Calculated properties

Task: estimate the DFT (PBEsol) result for Ba₄Y₃LuO₁₀ (Cm).
Answer: electron band mass 0.49 m0

Task: estimate the r2SCAN meta-GGA result for MgZn5S3Se3 (P3m1).
Answer: electron band mass 0.18 m0

Q: What does DFT (PBEsol) give for AgMnAlTe3 (Cm) (remark: not the ground state; doubtful: the gap is so narrow that the bands may be inverted)?
A: The electron band mass is 0.53 m0.

Q: What does WC give for K₂NaAu₃C₆ (C2/m)?
A: The electron band mass is 0.38 m0.